| Formula | Symmetry | Case | Functional | Remark | Result |
|---|---|---|---|---|---|
| (101) face of alpha-cristobalite SiO2 carrying 4.9 hydroxyls per square nanometre as single silanols | - | C atom (in C3H7Cl2HfO; bonded to H, O and 2 C) of the adsorbed product of the step O-HfCl3* + iPrOH → O-HfCl2(OiPr)* + HCl (earlier: HfCl4 binds at O-H and loses Cl as HCl), surface coverage 0.61 nm⁻² | r²SCAN on r²SCAN+rVV10 geometries | the product may have lower forms | Bader charge on C in the ground state 0.53 e; Bader charge of C with the core hole (hole charge included) -0.54 e; ΔN_Bader of the adsorbate (core-hole state minus ground state, overestimates charge transfer) 0.09 |
| Ru(0001), with a full layer of H in fcc hollows | - | C atom (in C9H24NO3Si, which has no bond to the surface; bonded to 2 H, N and C) of reacted (3-aminopropyl)triethoxysilane (turned into C9H24NO3Si (with H from the slab, with no bond to the surface)), coverage 0.63 per nm² | r²SCAN on r²SCAN+rVV10 geometries | other products may be lower; the hole is probably overscreened in this small cell | Bader charge of C with the core hole (hole charge included) -0.77 e; ΔN_Bader of the adsorbate (core-hole state minus ground state, overestimates charge transfer) 0.35 |
| clean Mo(110) | - | C atom (bonded to 2 C and S, and to Mo of the surface) of intact adsorbed PhSH, surface coverage 0.89 nm⁻² | r²SCAN on r²SCAN+rVV10 geometries | at best metastable, as a reacted form is lower | Bader charge on C in the ground state -0.29 e; Bader charge of C with the core hole (hole charge included) -1.24 e; ΔN_Bader of the adsorbate (core-hole state minus ground state, overestimates charge transfer) 0.97 |
| alpha-Al2O3 | R-3c | carbon replacing aluminum paired with carbon replacing oxygen, charge +3, atom: C with 3 O at 1.38 to 1.52 Å and 1 C at 1.49 Å, part of the defect | r2SCAN | - | ground-state Bader charge of C 1.49 e |